Simulation summary

Compound	Symmetry	Functional	Remark	Result
SnO2	P-3m1, #164	rev-vdW-DF2	-	magnetization M 0.00 μB per atom
MoS2: monolayer MoS2 with 2 C and 1 O added, and 2 S removed, structure 2b6597	-	DFT-r2SCAN	-	energy relative to the starting structure -1.95 eV
Cs3MgH5	P4/mmm, #123	DFT-r2SCAN	-	E_f -0.29 eV per atom
HfO2 containing a three-coordinate vacancy with Δμ(O) set to −3.7 eV	-	r2SCAN (Freysoldt)	Fermi level 2 eV below the conduction edge	formation energy 2.17 eV